{"compound": "bare Ru(0001)", "system": "tricarbonyl(2,3-dimethylbutadiene)ruthenium adsorbed on a full inhibitor layer of acetylacetone (enol) (bound by Hacac → C5H7O2* + ½ H2; 2.5 per nm²), less one molecule per cell,, 1.57 nm² cell, gas at 10 Pa", "method": "transition-state theory on r2SCAN+rVV10", "remark": "not checked against measurements; it binds more strongly between the inhibitors; the inhibitors move aside, over an unknown barrier; with estimated vibrations", "log₁₀ of the equilibrium fractional surface coverage of the undissociated molecule at 250 °C, reactions excluded": -6.0}